First-principles data

At the HSE06 on r2SCAN geometries level, a Ga atom (bonded to 4 O; 3.96 Å from the defect) at an O vacancy with two H 3.4 and 5.8 Å away (charge +2; as one H on metal and a hydroxyl; the missing O was bonded to 2 Ga and 1 Zn; the metals nearest to the vacant site are Ga at 1.7 Å, Ga at 2.0 Å, Zn at 2.2 Å, Ga at 3.3 Å and Zn at 3.4 Å) in amorphous Ga-Zn oxide (Ga:Zn = 2:1) (remark: such values missed their lab check; a learned potential made the glass; includes a lasting rearrangement of the glass) shows a quadrupole interaction constant C_Q of the ⁷¹Ga nucleus of -22.1 MHz.
According to LAK on r2SCAN geometries, a Ga atom (bonded to 4 O; 3.87 Å from the defect) at an O vacancy holding one H (charge -1; as H on metal; the missing O was bonded to 3 Ga; nearest metals Ga at 1.7 Å, Ga at 1.7 Å, Ga at 2.0 Å, Ga at 3.3 Å and Ga at 3.3 Å) in amorphous form of Ga$_{2}$O$_{3}$ (remark: such values missed their lab check; a learned potential made the glass; metals trap two of the electrons; the sign means little, as η is near 1) has a quadrupole interaction constant C_Q of the ⁷¹Ga nucleus of -21.0 MHz.
At the HSE06 on r2SCAN geometries level, a Ga atom (neighbours O at 1.83, 1.83, 1.86 and 1.97 Å; nearest metal Zn at 3.08 Å; 2.37 Å from the defect) at interstitial H (charge +1; as a hydroxyl; nearest metals Ga at 2.4 Å, Ga at 2.4 Å, Ga at 2.7 Å, In at 3.1 Å and Ga at 3.1 Å) in amorphous 1:4:1 indium-gallium-zinc oxide (remark: such values missed their lab check; a learned potential made the glass) shows a quadrupole interaction constant C_Q of the ⁷¹Ga nucleus of 26.9 MHz and an electric field gradient asymmetry parameter of 0.30.
At the DFT-r2SCAN level, a Ga atom (bonded to 5 O; to 4 O without the defect; 2.54 Å from the defect) at interstitial H (charge +1; as a hydroxyl; nearest metals Ga at 2.2 Å, Ga at 2.4 Å, Ga at 2.5 Å, In at 2.9 Å and Ga at 3.3 Å) in non-crystalline In-Ga oxide of metal composition In:Ga = 1:2 (remark: such values missed their lab check; a learned potential made the glass) shows a quadrupole interaction constant C_Q of the ⁷¹Ga nucleus of -15.4 MHz and an electric field gradient asymmetry parameter of 0.76.